{"formula": "BiInO2", "sg": "P63/mmc", "xc": "r²SCAN+rVV10", "shear modulus G [GPa]": 41, "modulus of elasticity [GPa]": 111}
{"formula": "Ca2TeO5", "sg": "C2/c", "xc": "DFT-r2SCAN", "shear modulus G [GPa]": 64, "modulus of elasticity [GPa]": 164}
{"formula": "SrAuP", "sg": "P6_3/mmc", "xc": "r²SCAN+rVV10", "shear modulus G [GPa]": 44, "modulus of elasticity [GPa]": 110}
{"formula": "hexagonal gallium nitride", "xc": "DFT-r2SCAN", "shear modulus G [GPa]": 114, "modulus of elasticity [GPa]": 287, "measured": "shear modulus 121 GPa (hexagonal, Voigt average of measured single-crystal stiffnesses), Young's modulus 290 GPa"}